{"formula": "CrPt5", "sg": "P4/mmm", "xc": "PBEsol+DMFT", "largest lasting moment of a d shell in the paramagnet [μB]": 2.913, "largest instantaneous moment of a d shell [μB]": 3.307}
{"formula": "ordered Hf₀.₄Zr₀.₂Ti₀.₄S₂", "sg": "C2/m, #12", "case": "nanosheet, 2 layers", "xc": "SOGGA", "electron affinity [eV]": 5.59}
{"formula": "PdZrAs₂", "sg": "P4/nmm, #129", "case": "(1 0 0) surface, 3.9 Å film", "xc": "HSE06", "remark": "doubtful", "density of states within about 0.2 eV of the Fermi level [states/eV per atom]": 0.265}
{"formula": "ordered Sb₂AsTe₁.₅S₀.₅", "sg": "Cm, #8", "xc": "rev-vdW-DF2", "formation energy [eV/atom]": -0.08}
{"formula": "MgCd2Zn2S5", "sg": "Imm2", "case": "(100) surface, 7.9 Å film", "xc": "HSE06", "computed band gap [eV]": 3.03}
{"formula": "ordered Sc₂S₂.₅Se₀.₅", "sg": "C2/m, #12", "case": "(0 1 0) surface, 7.4 Å film", "xc": "HSE06", "ionization energy [eV]": 6.68}
{"formula": "V5Ir", "sg": "Cmmm", "xc": "PBEsol", "remark": "without LO-TO splitting", "highest zone-center phonon frequency [cm-1]": 313}
{"formula": "Cu5Al2Si", "sg": "I4/mmm", "xc": "PBEsol", "lowest optical phonon at the zone centre (negative if imaginary) [cm⁻¹]": 114.6}
{"formula": "Co2Pt3", "sg": "I4/mmm", "xc": "r2SCAN", "net magnetic moment [μB/atom]": 1.05}
{"formula": "Ti₃Nb₂", "sg": "I4/mmm, #139", "xc": "PBEsol", "density of states within about 0.4 eV of the Fermi level [states/eV per atom]": 1.546}
{"formula": "Zr₂CuAs₄", "sg": "P4̄m2, #115", "case": "Sn-for-As substitution (Sn_As) (site 1 of 3), 1 in 16", "xc": "r2SCAN", "density of states within about 0.4 eV of the Fermi level [states/eV per atom]": 0.227}
{"formula": "Hf₄AlC₂Te", "sg": "P6̄m2, #187", "case": "neutral Hf vacancy (V_Hf) (site 1 of 2), 32-atom cell, from the pure elements", "xc": "PET-OMat-S (machine-learned potential)", "formation energy [eV]": 3.33}
{"formula": "Pt3SnSeS7", "sg": "Cm", "case": "neutral Pt vacancy (site 1 of 3), 24-atom cell", "xc": "r²SCAN+D3(BJ)", "mean outward shift of the defect site's first shell of neighbours [Å]": -0.142, "largest shift of a host atom [Å]": 0.865}
{"formula": "Zr₅NbCN₅", "sg": "P4/mmm, #123", "case": "neutral Zr vacancy (V_Zr) (next to 1 C and 5 N), 48-atom cell, from the pure elements", "xc": "r2SCAN", "formation energy [eV]": 4.00}
{"formula": "ordered WS₁.₅Te₀.₅", "case": "vanadium-for-W substitution (next to 5 S and 1 Te) in a sheet, 1 in 12", "xc": "r2SCAN", "net spin moment of the cell [μB]": 1, "largest spin moment on one atom [μB]": 0.654}
{"formula": "Nb2Pd", "sg": "Fmmm", "xc": "PBEsol", "density of states within about 0.4 eV of the Fermi level [states/eV per atom]": 0.747}
{"formula": "MgCd₂S₃", "case": "film with its surfaces parallel to the (101̄0) planes, about 10 Å thick ({211} on the underlying cubic axes)", "xc": "mTASK", "computed smallest direct gap [eV]": 1.730}
{"formula": "LN-type ZnSnO₃", "case": "Mo-for-Sn substitution (Mo_Sn), 1 in 8", "xc": "PBEsol", "net spin moment of the cell [μB]": 1.927}
{"formula": "ordered TaW₄.₅Mo₀.₅", "sg": "P3̄m1, #164", "case": "(101̄0) surface, 11.6 Å film", "xc": "SOGGA", "density of states within about 0.2 eV of the Fermi level [states/eV per atom]": 0.598}
{"formula": "LaRh₂CoB", "sg": "P4/mmm, #123", "case": "neutral Rh vacancy (V_Rh), 30-atom cell, from the pure elements", "xc": "MACE-MPA-0 (machine-learned potential)", "formation energy [eV]": 1.01}
{"formula": "ordered In₀.₃₇₅Ga₀.₆₂₅Se₀.₇₅S₀.₂₅", "sg": "P3m1, #156", "case": "neutral Ga-on-In antisite (Ga_In) (site 3 of 3), 48-atom cell", "xc": "B1WC", "computed widest gap near the Fermi level [eV]": 1.321, "computed gap between filled and empty levels [eV]": 1.321}
{"formula": "Ti2GeO6", "sg": "C222", "xc": "LDA", "formation energy [eV/atom]": -2.72}
{"formula": "Zr₂Cu₂Ga₃", "sg": "P2₁/m, #11", "case": "neutral Ga self-interstitial (Gaᵢ), 28-atom cell, from the pure elements", "xc": "PBEsol", "formation energy [eV]": 1.03}
{"formula": "Ca₄RhPd₃", "sg": "P4/mmm, #123", "case": "neutral Rh-on-Pd antisite (Rh_Pd) (site 1 of 3), 32-atom cell, from the pure elements", "xc": "rev-vdW-DF2", "remark": "doubtful: it includes the strain energy of another functional's geometry", "formation energy [eV]": 1.13}